Computed values

Al5P3S3 [Pmm2]; r²SCAN; theoretical least direct gap slope with log volume 2.64 eV; hydrostatic bulk modulus 59.5 GPa
copper carbodiimide [Cmcm]; r²SCAN; theoretical least direct gap slope with log volume -0.04 eV; log moment slope with log volume 0.20